rev-vdW-DF2 gives GeSn2Zn3O6 (space group P4mm) a mean electron mass of 0.74 m_e.
r²SCAN gives Hf2CN (space group C2/m) a volume of 12 Å³/atom.
r²SCAN predicts that CdPd3 (space group P63/mmc) has a volume of 16 Å³/atom.
Experiment gives NbCuO3 (phase not stated) a band gap of 2.0 eV (approximate). GW (G₀W₀@r2SCAN) gives NbCuO3 (space group P21/c) a calculated band gap of 1.2 eV.
r²SCAN predicts that Rh7Cr3 (space group C2/m) (on the lattice of Cr3Pt7) (remark: doubtful) has a mean distance to the nearest neighbour of 2.694 Å and a mean distance from the Rh site to its 12 nearest neighbours of 2.754 Å.
SG4 gives GaLiSTe (space group P3m1) (remark: doubtful: it includes the strain energy of another functional's geometry) an energy of formation of -0.4 eV/atom.
GGA-PBEsol gives K2BaMnV2O8 (space group P-3m1) an energy of formation of -2.4 eV/atom.
r²SCAN gives GaKTe2 (space group Cccm) a calculated band gap of 1.2 eV.
GGA-PBEsol predicts that IrRuY (space group Imma) has an energy of formation of -0.5 eV/atom.
GGA-PBEsol gives ZrB (zirconium monoboride) (space group Pnma) (on the lattice of TiB) an elastic Debye temperature of 748.0 K.
r2SCAN+rVV10 predicts that CdPb3SSe3 (space group Imm2) (-1% uniaxial strain along [100]) has a hole mass (harmonic mean over directions) of 0.230 m_e, an energy relative to the unstrained cell of 0.571 meV/atom and a uniaxial stress, positive in tension of -0.675 GPa.
PET-OMat-S (machine-learned potential) gives Ag2BiAlSe4 (space group C2/m) a lowest optical phonon at the zone centre (negative if imaginary) of 49.74 cm⁻¹.
rMS-RPBEl predicts that Ti9Al3C2N (space group P-3m1) (-3.6% biaxial strain in the (10-10) plane, other dimensions held) has a density of states within about 0.4 eV of the Fermi level of 0.664 states/eV per atom.
PBEsol+SOC gives W3SnSe5Te3 (space group P3m1) (on the lattice of VW3Se5Te3) a density of states within about 0.4 eV of the Fermi level of 0.510 states/eV per atom.
vdW-DF2 predicts that ReCrPb2O6 (space group Fm-3m) (remark: doubtful) has a net moment of 0.1 μB/atom.
r²SCAN gives CrIn2Se2S2 (space group Imma) (spins alternating (110) planes) a density of states within about 0.4 eV of the Fermi level of 0.297 states/eV per atom, a largest spin moment on one atom of 3.376 μB and an energy relative to the ferromagnetic start of 42.42 meV per Cr atom.